orthorhombic BaCdF4 [Cmc21] was studied in vdW-DF-C09, where its calculated smallest valence-to-conduction band gap at the same k-point equals 4.211 eV.